DFT results

r2SCAN predicts that the neutral point defect V$_{\mathrm{Co}}$ in Sc$_{6}$RuCo intermetallic (space group I4/mmm) (relative to the pure elements, supercell of 32 atoms) (remark: doubtful: it includes the strain energy of another functional's geometry) has a defect formation energy of 1.29 eV. PBEsol gives the (100) surface of PtZn$_{3}$ intermetallic (space group Pmmn) (8.7 Å thick film) a surface energy of 1.16 J/m2.